| formula | case | method | remark | ΔE_removal at the most favorable site found, with any ligands drawn from the surface [eV] |
|---|---|---|---|---|
| initially bare amorphous InGaZnO4, after replacing 6.0 O per nm² by 2 Br each | removal of one surface atom as ZnBr2(g), 1.16 nm² cell | HSE06//r2SCAN+rVV10 | not checked against measurements; a rebuilt layer, which a real surface needn't reach; an upper bound; one patch of a glass that a learned potential made | 1.93 |